Calculated properties

With rev-vdW-DF2, we obtain for substitutional As on the Ge site in PbGe (F-43m) (1 out of 16) an average DOS within approximately ±0.4 eV of the Fermi level of 0.204 states/eV per atom.